With HSE06, we obtain for intermetallic Mg2Cu3Bi [R-3m, no. 166] a ΔH_f of -0.01 eV per atom.
With r2SCAN+SOC, we obtain for the lanthanum scandium sulfide La3ScS6 [P3m1, no. 156] a ΔH_f of -2.32 eV per atom.
Calculations on Ga4Te2SeS [R3m] with vdW-DF-C09 yield a ΔH_f of -0.45 eV per atom.
Calculations on intermetallic NbPtCu4 [F-43m, no. 216] with r2SCAN-L yield a ΔH_f of -0.16 eV per atom.
Calculations on Pb4SeS2Te [C2/m] with r²SCAN yield a ΔH_f of -0.62 eV per atom.
Calculations on the niobium lead silicide Nb10PbSi [C2/m, no. 12] with PBEsol yield a ΔH_f of -0.04 eV per atom.
Calculations on Ga2AlB2P5 [Cm] with r²SCAN yield a ΔH_f of -0.37 eV per atom.
Calculations on intermetallic Ti2Al [P63/mmc, no. 194] with PET-OMAD-S (machine-learned potential) yield a ΔH_f of -0.30 eV per atom.
With HSE06, we obtain for CdZrZnSn [Pmmm] (remark: doubtful: it includes the strain energy of another functional's geometry) a ΔH_f of -0.30 eV per atom.
With SOGGA, we obtain for intermetallic ScPt2In [P4/mmm, no. 123] a ΔH_f of -0.87 eV per atom.
Calculations on intermetallic Ca2MgRu2 [Immm, no. 71] with PBEsol yield a ΔH_f of 0.09 eV per atom.
Calculations on WMoTaC3 [P-6] with PBEsol yield a ΔH_f of -0.24 eV per atom.
With LDA, we obtain for Ag2ZnSiS2Te2 [C2] (remark: doubtful: it includes the strain energy of another functional's geometry) a ΔH_f of -0.27 eV per atom.
With HSE06, we obtain for the hafnium bismuth nitride Hf2BiN [P63/mmc, no. 194] a ΔH_f of -0.84 eV per atom.
With RPA@PBEsol, we obtain for the chromium phosphide CrP4 [Immm, no. 71] (remark: doubtful: it includes the strain energy of another functional's geometry) a ΔH_f of 0.16 eV per atom.
Calculations on intermetallic Co4Ti3Mn [Im-3m, no. 229] with PET-OMat-S (machine-learned potential) yield a ΔH_f of -0.35 eV per atom.
With r2SCAN+D3(BJ), we obtain for ZnAl2SnN4 [I-4] (remark: doubtful: it includes the strain energy of another functional's geometry) a ΔH_f of -0.89 eV per atom.
With HSE06, we obtain for CuAgIn2S2Se2 [P1] a ΔH_f of -0.58 eV per atom.
Calculations on GaV4C2As [P-6m2, no. 187] with PET-OMAD-S (machine-learned potential) yield a ΔH_f of -0.60 eV per atom.
With PBEsol, we obtain for Mg2CdZnTe2Se2 [Pmm2] a ΔH_f of -0.73 eV per atom.
With r2SCAN+D3(BJ)-ATM, we obtain for the cesium potassium silver phosphide Cs3KAg2P2 [Pm, no. 6] a ΔH_f of -0.42 eV per atom.
Calculations on the scandium tantalum titanium phosphide ScTaTi2P2 [I4mm, no. 107] with optB88-vdW yield a ΔH_f of -1.02 eV per atom.
With HSE06, we obtain for RhPt5 [C2/m] a ΔH_f of 0.00 eV per atom.
Calculations on Zn3Co6SiGe2 [Cmmm, no. 65] with r²SCAN yield a ΔH_f of -0.06 eV per atom.